KRbPt2F12 [R-3m]; BLYP (remark: doubtful: it includes the strain energy of another functional's geometry); formation energy from the elements -1.85 eV atom⁻¹